Simulation summary

GFN1-xTB (tight binding) gives ordered NbS0.5Se1.5 (space group P3m1, trigonal) a lowest zone-centre optic mode frequency (negative when imaginary) of -37.94 cm^-1. DFT-PBE predicts that Cu3Au-type TiZn3 (lattice fixed to that of VZn3) has a lowest zone-centre optic mode frequency (negative when imaginary) of 156.7 cm^-1. DFT (LDA) predicts that cubic AgTaO3 ((001) biaxial strain, ε = -1%) has a lowest zone-centre optic mode frequency (negative when imaginary) of -78.46 cm^-1. PET-OMAD-S (machine-learned potential) predicts that Cs2PtGe2 (space group P-3m1, trigonal) has a lowest zone-centre optic mode frequency (negative when imaginary) of -25.39 cm^-1. DFT-PBE predicts that CoCuAl2 (space group P4/mmm, tetragonal) has a lowest zone-centre optic mode frequency (negative when imaginary) of 147.5 cm^-1. DFT-PBE gives BaSi2 (space group P6/mmm) (at 2 GPa) a lowest zone-centre optic mode frequency (negative when imaginary) of -75.94 cm^-1. PET-OMat-S (machine-learned potential) gives In2Ga3As2Sb3 (space group Cm) a lowest zone-centre optic mode frequency (negative when imaginary) of 37.83 cm^-1. DFT-PBE gives wurtzite InSb (space group P63mc, hexagonal) ((11-20) biaxial strain, ε = +1.2%) a lowest zone-centre optic mode frequency (negative when imaginary) of 31.22 cm^-1. PET-OMat-S+D3(BJ) (machine-learned potential) predicts that Ba2ZrSnO6 (space group P4/mmm, tetragonal) has a lowest zone-centre optic mode frequency (negative when imaginary) of 87.93 cm^-1. PET-OMat-S (machine-learned potential) predicts that CoPd2Pt (space group P2/m) has a lowest zone-centre optic mode frequency (negative when imaginary) of 57.53 cm^-1. DFT-PBE gives ordered AlAs0.5Sb0.5 (space group P-4m2, tetragonal) (lattice fixed to that of Al2PSb) a lowest zone-centre optic mode frequency (negative when imaginary) of 73.16 cm^-1. DFT (LDA) predicts that delafossite AgAlO2 (space group R-3m, rhombohedral) has a lowest zone-centre optic mode frequency (negative when imaginary) of 104.0 cm^-1, an average high-frequency dielectric constant of 5.984, a mean long-wavelength refractive index of 2.446 and a signed birefringence (nε − nω) of -0.227. EAM (force field) predicts that L10 NiFe (under an applied pressure of 6 GPa) has a lowest zone-centre optic mode frequency (negative when imaginary) of 397.7 cm^-1. MACE-MPA-0 (machine-learned potential) gives MnAuP (space group P-62m, hexagonal) a lowest zone-centre optic mode frequency (negative when imaginary) of -55.80 cm^-1. MACE-MPA-0 (machine-learned potential) gives Mg2PbP2 (space group P-4m2, tetragonal) a lowest zone-centre optic mode frequency (negative when imaginary) of 68.46 cm^-1. MACE-MPA-0 (machine-learned potential) gives Hg3SeTe2 (space group P-3m1, trigonal) (lattice fixed to that of Pb3SeTe2) a lowest zone-centre optic mode frequency (negative when imaginary) of -80.36 cm^-1. PET-OMAD-S (machine-learned potential) gives CdMgTe2 (space group P3m1) a lowest zone-centre optic mode frequency (negative when imaginary) of 30.83 cm^-1. WC predicts that Cu2InGaO4 (space group P-3m1, trigonal) has a lowest zone-centre optic mode frequency (negative when imaginary) of 37.92 cm^-1. DFT-PBE predicts that antifluorite Na2Te has a lowest zone-centre optic mode frequency (negative when imaginary) of 133.1 cm^-1, an average high-frequency dielectric constant of 4.309, a mean long-wavelength refractive index of 2.076 and a signed birefringence (nε − nω) of 0.000. MACE-MPA-0+D3(BJ) (machine-learned potential) gives Y2SnTiO6 (space group R32, rhombohedral) a lowest zone-centre optic mode frequency (negative when imaginary) of -297.7 cm^-1. MACE-MPA-0 (machine-learned potential) predicts that double perovskite Ba2MgWO6 (space group Fm-3m) has a lowest zone-centre optic mode frequency (negative when imaginary) of 115.0 cm^-1. PET-OMat-S+D3(BJ) (machine-learned potential) predicts that half-Heusler HfNiSn has a lowest zone-centre optic mode frequency (negative when imaginary) of 175.6 cm^-1. DFT (r2SCAN) predicts that monoclinic NiWO4 (uniaxially strained by +3% along [100], zero transverse strain) (remark: not the ground state) has a lowest zone-centre optic mode frequency (negative when imaginary) of 90.53 cm^-1. SevenNet-l3i5 (machine-learned potential) predicts that Pb2ZrSnO6 (space group P4mm, tetragonal) has a lowest zone-centre optic mode frequency (negative when imaginary) of -56.85 cm^-1. bond-order (force field) predicts that wurtzite GaAs (space group P63mc, hexagonal) (uniaxially strained by -2.25% along [11-20], zero transverse strain) has a lowest zone-centre optic mode frequency (negative when imaginary) of 92.23 cm^-1. DFT (LDA) gives CuS (space group P42/mmc, tetragonal) a lowest zone-centre optic mode frequency (negative when imaginary) of 124.9 cm^-1. MACE-MPA-0 (machine-learned potential) gives CdSnO3 (space group R32) a lowest zone-centre optic mode frequency (negative when imaginary) of 75.02 cm^-1. PET-OMAD-S (machine-learned potential) predicts that YScAlN3 (space group P3m1) has a lowest zone-centre optic mode frequency (negative when imaginary) of 142.3 cm^-1. DFT-PBE gives In2GaAlO4 (space group P-3m1, trigonal) a lowest zone-centre optic mode frequency (negative when imaginary) of 42.55 cm^-1. DFT-PBEsol gives ordered Sn0.5Si0.5O2 (space group P21/c, monoclinic) (under an applied pressure of 8 GPa) a lowest zone-centre optic mode frequency (negative when imaginary) of 137.7 cm^-1, an average high-frequency dielectric constant of 3.980 and a mean long-wavelength refractive index of 1.995. PBEsol+D3(BJ) predicts that antifluorite Li2Te (space group Fm-3m) (+2.25% uniaxial strain along [001], other dimensions held) has a lowest zone-centre optic mode frequency (negative when imaginary) of 284.3 cm^-1. PET-OMat-S (machine-learned potential) gives MoAg (space group Cmmm, orthorhombic) a lowest zone-centre optic mode frequency (negative when imaginary) of 116.8 cm^-1.